Calculated properties

DFT (PBEsol) run on tungsten (Im-3m, cubic), ordered alloy with Zr substituting for 1 of 16 W atoms, W₁₅Zr (Pm-3m), neutral cell, [100] uniaxial tension with lateral and shear stresses relaxed finished: true tensile stress (at 1% tensile strain) = 4.18 GPa, true tensile stress (at 2.5% tensile strain) = 9.92 GPa, true tensile stress (at 5% tensile strain) = 17.4 GPa, true tensile stress (at 7.5% tensile strain) = 23.0 GPa, true tensile stress (at 10% tensile strain) = 26.5 GPa, true tensile stress (at 12.5% tensile strain) = 28.4 GPa
DFT-LDA run on ZrO₂:Sr,W (6.25 and 6.25 cat%, respectively) in the monoclinic P21/c phase, fully relaxed, single Zr₂₈Sr₂W₂O₆₄ SQS (remark: not checked against measurements) finished: mean optical permittivity = 5.40
PBEsol on r2SCAN geometries run on hafnium monocarbide (Fm-3m, cubic), vacancy-mediated migration of Si, C-site substitutional–vacancy pair, vacancy also on the C site (remark: not checked against measurements) finished: solute-vacancy binding energy (positive if they attract) = 0.13 eV
PBEsol (partly with r2SCAN force constants) + T-matrix run on monoclinic gallia, Cu_Ga, neutral defect on the octahedrally coordinated Ga site, 2 unpaired spins (remark: not checked against measurements; leaves out scattering by the defect's spin or reorientation) finished: lowest resonant phonon-scattering frequency (sharp or broad, from the scattering phase shifts) = 4.9 THz
rev-vdW-DF2//r2SCAN+rVV10 run on bare anatase TiO2(101), reaction AlMe2* → AlMe* + Me* (further dissociation; following AlMe3 → AlMe2* + Me*; the grafted Al is bonded to two O of the surface), 1.16 nm² cell (remark: not checked against measurements) finished: activation barrier = 0.73 eV, reverse barrier = 0.09 eV
HSE06 on r2SCAN geometries run on non-crystalline In–Ga–Zn oxide with [In]:[Ga]:[Zn] = 3:2:1, In atom (bonded to 6 O; 3.11 Å from the defect) at an O vacancy (charge +2; the missing O was bonded to 2 In and 1 Ga; nearest metals Ga at 2.3 Å, In at 2.5 Å, In at 2.6 Å, Zn at 2.9 Å and In at 3.1 Å) (remark: such values missed their lab check, which had only other elements; a learned potential made the glass) finished: quadrupole coupling C_Q of ¹¹⁵In = -378 MHz
r2SCAN with HSE06 band edges run on Zn₄SeS₃ (P-43m, cubic), Pb_Zn, ordered alloy (remark: spin-orbit coupling matters here, and is left out; the host's gap may be too narrow) finished: transition level above valence band (+2/+1) = 0.48 eV, transition level below conduction band (+2/+1) = 2.55 eV, transition level above valence band (+1/0) = 1.01 eV, transition level below conduction band (+1/0) = 2.02 eV
DD-RSH-CAM run on MgZn7Se8 (F-43m), Ba on Zn's site, an ordered alloy, on the 4b site with 4 Se neighbours at a mean 2.47 Å (remark: a charge may not be stable) finished: highest stable charge = 2 e
r2SCAN-D4/SMD//B3LYP-D4 run on the aqueous cleavage of the Ti-N bond of TiF3-NHTi(OH)3 (a cluster model of the oxidised surface of a nitride of Ti) by HF, 3 further explicit waters, etchant at 1 mol/L, a path on which the metal first binds the new group (remark: this method missed its lab check; the change with temperature is unreliable; the metal has fewer neighbors than in many solids, so may react far more easily than its film; the metal may hold too few waters; ωB97M-V's barriers on metals are below measured ones; forms with a further bridge, which can be much lower, were left out) finished: log10 of the Eyring rate per bond in s⁻¹ (80 °C, 1 mol/L of etchant) = 7.9
binary-encounter-Bethe (BEB) theory on G0W0 levels//ωB97X-D3(BJ) run on gaseous Ge(dmamp)2, name: bis(1-dimethylamino-2-methyl-2-propoxo)germanium (remark: not checked against measurements) finished: electron-impact ionization rate coefficient (Maxwellian electrons, kT = 2 eV) = 1.7e-15 m³/s, electron-impact ionization rate coefficient (Maxwellian electrons, kT = 3 eV) = 1.1e-14 m³/s, electron-impact ionization rate coefficient (Maxwellian electrons, kT = 5 eV) = 6.8e-14 m³/s, electron-impact ionization rate coefficient (Maxwellian electrons, kT = 10 eV) = 3.4e-13 m³/s
HSE06 on r2SCAN geometries run on amorphous indium gallium oxide with an atomic In:Ga ratio of 1:5, Ga atom (bonded to 6 O; 3.27 Å from the defect) at an O vacancy holding two H (charge 0; as two H on metals; the missing O was bonded to 1 In and 2 Ga; nearest metals Ga at 2.0 Å, In at 2.0 Å, Ga at 2.4 Å, Ga at 3.0 Å and Ga at 3.2 Å) (remark: such values missed their lab check; a learned potential made the glass) finished: quadrupole coupling C_Q of ⁷¹Ga = -18.2 MHz
hybrid DFT (HSE06) run on alpha-quartz silicon dioxide, Al_Si–Hf_Si complex, charge 0, spin 1/2, about C1 symmetry, nucleus: O with 1 Si at 1.62 Å and 1 Al at 1.73 Å, 2.38 Å from the atom with the most spin (remark: HSE06, which gave the structure, may spread the hole too far) finished: principal ¹⁷O hyperfine value (smallest in size) = 8.42 MHz, principal ¹⁷O hyperfine value (middle in size) = 9.09 MHz, principal ¹⁷O hyperfine value (largest in size) = -128 MHz, core-polarization part of the isotropic ¹⁷O hyperfine coupling = 38.1 MHz
optB88-vdW//rev-vdW-DF2 run on Si(CH₃)₂(CHCH₂)* → Si(CH₃)(CHCH₂)* + CH₃* on the Al/Cu-terminated η2-CuAl(001) surface, indexed with b < c < a (remark: the same calculation in rev-vdW-DF2 missed its lab check; the saddle has no imaginary mode on a rigid slab; the surface itself rearranges) finished: activation barrier from the adsorbed reactant = 1.14 eV
LAK on r2SCAN geometries run on amorphous gallium zinc oxide with an atomic Ga:Zn ratio of 1:5, Ga atom (with a share of the trapped electrons; neighbours O at 1.83, 1.85 and 1.99 Å; nearest metal Ga at 2.42 Å; 1.27 Å from the defect) at an O vacancy (charge 0; the missing O was bonded to 2 Ga and 1 Zn; nearest metals Ga at 1.3 Å, Ga at 1.5 Å, Zn at 2.6 Å, Zn at 3.1 Å and Zn at 3.1 Å) (remark: such values missed their lab check; a learned potential made the glass) finished: quadrupole coupling C_Q of ⁷¹Ga = 30.7 MHz, field-gradient asymmetry η = 0.65
DD-PBE0 on HSE06 geometries run on cubic yttrium(III) oxide, Al_Y, charge -1, spin 1/2, on the Y site with 6 O at a mean 2.28 Å, about C1 symmetry, nucleus: Y with 6 O at 2.22 to 2.47 Å, 3.77 Å from the atom with the most spin finished: net spin on the atom (in its Voronoi cell) = 0.186 electrons
rev-vdW-DF2 run on Rh(acac)(CO)₂ on Rh(211) pre-covered with 11.2 B atoms per nm², 1.78 nm² cell, acac: acetylacetonate (remark: the surface itself rearranges) finished: net Bader charge on the adsorbate = -0.36 e, work function change on adsorption = -0.25 eV, highest harmonic wavenumber of the adsorbate = 3046 cm-1
HSE06-D3(BJ)//r2SCAN+rVV10 run on clean (001)-oriented slab of monoclinic WO₃, etch step SF4(g) → F (on 1 W) + SF3 (on 1 O) (SF4 breaking its S-F bond), 1.08 nm² supercell (remark: not checked against measurements) finished: adsorption energy before reaction (negative if bound) = -0.68 eV, reaction energy (from the separated reactants to the product) = 0.04 eV
HSE06 ΔSCF on r2SCAN+rVV10 geometries run on GaN(10-10), with one F on each top Ga and one H on each top N, surface Ga atom (bonded to 3 N, and to Cl of the adsorbate; 1.6 Å below the adsorbate-free surface's top heavy atom) beside reacted HfCl4 (turned into Cl4FHf (with F from the slab, on F and Ga)), surface coverage 1.01 nm⁻² (remark: its lab check passed, but had no case like this; other products may be lower) finished: core-level Ga 2p3/2 binding-energy shift (relative to the substrate's own line) = 0.47 eV
PBEsol on HSE06 geometries run on hexagonal La2O3 (P-3m1), Zr on La's site next to interstitial H, charge +1, spin 1/2, about C1 symmetry, nucleus: La with 7 O at 2.35 to 2.73 Å, 3.44 Å from the atom with the most spin (remark: hardly checked against measurements for such a metal; this charge is never the stable one; the isotropic part lacks core polarization) finished: isotropic ¹³⁹La hyperfine coupling a = 60.7 MHz, axial ¹³⁹La hyperfine coupling b (A∥ = a + 2b) = 4.85 MHz
LAK on r2SCAN geometries run on Pb-doped InP (F-43m, 6.1×10²⁰ cm⁻³, 3.12% of In sites substituted), without spin-orbit coupling, r2SCAN+rVV10 cell size and shape kept as before doping, periodically spaced neutral dopants (remark: not checked against measurements; its carriers are neither clearly free nor bound; the conduction band edge is ill-defined) finished: shift on doping of the lowest level into which the conduction band edge splits (minority spin) = -0.339 eV, spectral weight of the lowest level into which the conduction band edge splits (minority spin) = 45 %, shift on doping of the second-lowest level into which the conduction band edge splits (minority spin) = 0.168 eV, spectral weight of the second-lowest level into which the conduction band edge splits (minority spin) = 52 %
r2SCAN+rVV10 run on one Ar atom on free-standing graphene with a trivacancy finished: zero-point correction to the energy relative to the free gas (at the transition state for passing through) = 0.051 eV
r2SCAN on HSE06 geometries run on monoclinic zirconium oxide (P2₁/c, monoclinic), Ga_Zr–V_O complex, charge 0, spin 1/2, on the O site with 3 Zr at a mean 2.09 Å, about C1 symmetry, nucleus: Zr with 6 O at 2.04 to 2.28 Å, 3.48 Å from the atom with the most spin (remark: hardly checked against measurements for such a metal; this charge is never the stable one; the orbital term is left out, and may be large; the isotropic part lacks core polarization; in a test radical the isotropic part was over 25% off the all-electron value) finished: axial ⁹¹Zr hyperfine coupling b (A∥ = a + 2b) = -9.27 MHz
DFT (PBEsol) run on platinum (Fm-3m, cubic), close-packed step with a triangular microfacet (type B) between (111) terraces, 11-fold coordinated Pt atom (neighbors within 3.32 Å) on the stepped (221) surface with 8.0 Å wide terraces and unreconstructed single-layer steps finished: outward displacement from the bulk site (normal to the vicinal surface) = 0.15 Å, mean change in its bond lengths from the bulk = 0.5 %, centre of its occupied d states (relative to the Fermi level) = -3.12 eV
DFT (r2SCAN) run on hafnium orthosilicate (I4₁/amd, tetragonal), Au_Si finished: distance from the Au atom to its nearest neighbour, O (charge +1) = 1.88 Å, displacement of the Au atom from the lattice site (charge +1) = 0.05 Å, distance from the Au atom to its nearest neighbour, O (charge 0) = 1.93 Å, displacement of the Au atom from the lattice site (charge 0) = 0.00 Å, distance from the Au atom to its nearest neighbour, O (charge -1) = 1.96 Å, displacement of the Au atom from the lattice site (charge -1) = 0.03 Å
optB86b-vdW on r2SCAN geometries run on tantalum hemicarbide (P-3m1, trigonal), Ti impurity, Δμ_i ≤ 0 and vacancy E_f ≥ 0 as the only bounds on the rich limits, no limits from other compounds (remark: the same calculation in r2SCAN missed its lab check) finished: equilibrium activation energy of diffusion by Ta vacancies, from its most stable site (Ta-rich) = 8.58 eV, equilibrium activation energy of diffusion by Ta vacancies, from its most stable site (C-rich) = 7.59 eV
harmonic transition-state theory on optB88-vdW//rev-vdW-DF2 run on RuH₂(PF₃)₄(a) → RuH₂(PF₃)₃(a) + PF₃(a) on Al-terminated RuAl(100) with 4.3 adsorbed C₂H₅ per nm², supercell area of 1.61 nm² (remark: the same calculation in rev-vdW-DF2 missed its lab check on clean surfaces' barriers; the barrier may be too high, as the path starts above the reactants' lowest state; may be too fast, as any rise to the separated fragments isn't counted) finished: log10 of the reaction probability per collision from the gas (300 °C, if the layer doesn't block it) = -10.8
PBEsol ΔSCF on r2SCAN+rVV10 geometries run on hydroxylated wurtzite ZnO(0001) (5.6 bridging OH/nm²), N atom (bonded to H and 2 C, and to Zn of the surface; donating an H bond to O) of intact adsorbed HNMe2, surface coverage 0.92 nm⁻² (remark: the slab has an unscreened polarization field; the slab's own field lowers the top's lines by roughly 0.2 eV against the substrate's; a bond of the surface opens) finished: core-level N 1s binding energy (from the vacuum level of the adsorbate-free surface, calibrated to one measured line) = 403.37 eV
hybrid DFT (HSE06) run on interstitial H near the interface of pseudomorphic Ge on Si(001), 5.8 Å into the Ge from interface 1, bonded to 2 Ge at charge +1, bonded to 1 Ge at charge -1 (remark: one site in one model) finished: net spin moment (charge state -1) = 0.00 μB, length of the H atom's shortest bond, to Ge (charge state -1) = 1.700 Å, intrinsic atomic orbital (IAO) charge of the H atom (charge state -1) = -0.19 e
HISS run on N_O+H near the a-SiO₂/a-InGaZnO₄ interface (model 2), a-InGaZnO₄ side of interface 2, d = 3.5 Å (remark: one site in one model; a metastable level in HSE06; the glass itself may hold the carrier; the passivant doesn't stay bonded at the defect; includes a wider rearrangement of the stack; the same calculation in HSE06 missed its lab check) finished: transition level above valence band of amorphous InGaZnO4 (+2/+1) = 0.66 eV
HSE06-D3(BJ)//r2SCAN+rVV10 run on β-Si3N4(0001) with 6.0 NH2 and 6.0 NH per nm², reaction Al-N-H* + SiH2Cl2 → Al-N-SiH2Cl* + HCl (next cycle's ligand exchange; following N-H* + AlMe3 → N-AlMe2* + CH4 and then N-AlMe2* + NH3 → N-AlMe(NH2)* + CH4 and then N-AlMe(NH2)* + NH3 → N-Al(NH2)2* + CH4; the grafted Al is bonded to one N and two NH2 of the surface), 1.50 nm² cell finished: calculated gap of the thin slab with its surface states (before the step) = 4.17 eV, highest occupied level of the slab (before the step, relative to vacuum) = -5.02 eV, lowest unoccupied level of the slab (before the step, relative to vacuum) = -0.85 eV, calculated gap of the thin slab with its surface states (at the transition state) = 4.83 eV, calculated gap of the thin slab with its surface states (after the step, with any gaseous product gone) = 4.40 eV, highest occupied level of the slab (after the step, with any gaseous product gone, relative to vacuum) = -5.57 eV
DFT (r2SCAN) run on Pd₂Al₃ (P-3m1, trigonal), freestanding 0.63 nm thick membrane with (11-20) surface orientation, made, 3-layer slab finished: density of states at the Fermi level = 0.416 states/(eV atom)
harmonic transition-state theory on rev-vdW-DF2 run on the reaction Al(Me-amd)Cl* → Al(Me-amd)* + Cl* on Al-terminated Ni2Al3(10-11), Me-amd: N,N'-dimethylacetamidinate (remark: this method missed its lab check on barriers) finished: log10 of the forward rate constant in s⁻¹ (200 °C) = 4.5, log10 of the forward rate constant in s⁻¹ (300 °C) = 5.9, log10 of the forward rate constant in s⁻¹ (400 °C) = 6.9, log10 of the backward rate constant in s⁻¹ (300 °C, per site at unit coverages) = 7.7